crystal & system & functional & remark & E_b = (E_slab + n E_atom − E_cluster/slab)/n [eV] \\
\hline
4-atom Ni cluster on β-Si3N4(10-10) with 4.5 NH2 and 4.5 NH per nm² & lowest-energy geometry found, no chemical reaction with the support & HSE06+D3(BJ)//r2SCAN+rVV10 & the same calculation in r2SCAN+rVV10 missed its lab check; an atom lies within the surface & 2.20 \\
Mn_4 on bare Si(100)-p(2×2) with tilted (buckled) dimers & lowest-energy geometry found, no chemical reaction with the support & DFT (PBEsol) & the same calculation in r2SCAN+rVV10 missed its lab check; its magnetic state differs between methods; the flat form isn't level & 3.67 \\
Sn_6/4H-SiC(0001) with each topmost Si atom capped by one H & lowest-energy geometry found, no chemical reaction with the support & DFT (PBEsol) & the same calculation in r2SCAN+rVV10 missed its lab check; the program warned about an electronic state & 2.93 \\